Calculated properties

TaTiGeC [P-6m2]; r2SCAN; zz component of the Ti electric-field-gradient tensor in its principal axis system: 0.86 ×10²¹ V/m²; Ti-site field-gradient asymmetry parameter: 0.00; size of the Ti NMR quadrupolar coupling C<sub>Q</sub>: 5.16 MHz; max. NQR freq. (Ti): 1.11 MHz; zz component of the Ta electric-field-gradient tensor in its principal axis system: 4.82 ×10²¹ V/m²; Ta-site field-gradient asymmetry parameter: 0.00
GaPd<sub>12</sub>Mn<sub>3</sub> [P4/mmm]; r2SCAN; elastic modulus c<sub>11</sub>: 198 GPa; elastic modulus c<sub>12</sub>: 148 GPa; elastic modulus c<sub>13</sub>: 148 GPa; elastic modulus c<sub>33</sub>: 199 GPa; elastic modulus c<sub>44</sub>: 78.6 GPa; elastic modulus c<sub>66</sub>: 78.3 GPa
YH<sub>2</sub>Br [P-3m1]; r²SCAN + SOC; valence-band spin splitting Δ<sub>v</sub>: 0.00 meV; linear-in-k valence-band spin-splitting parameter: 0.00 eV Å; conduction band spin-splitting energy: 0.00 meV; spin-splitting parameter α of the conduction band: 0.00 eV Å
AlHfIr<sub>2</sub> [P4/mmm]; r2SCAN; real part of the dielectric function at 633 nm: 6.8; ε<sub>2</sub> at 633 nm: 12